First-principles data

Within r²SCAN, K2PtAs (No. 63) is found to have a formation energy of -0.57 eV atom⁻¹. Sc3SiN (No. 63) was studied in r²SCAN, where its formation energy equals -1.24 eV atom⁻¹. La2CdO2 (No. 139) was studied in r²SCAN, where its formation energy equals -2.56 eV atom⁻¹. perovskite CaNbO3 was studied in GGA-PBEsol, where its formation energy equals -2.90 eV atom⁻¹.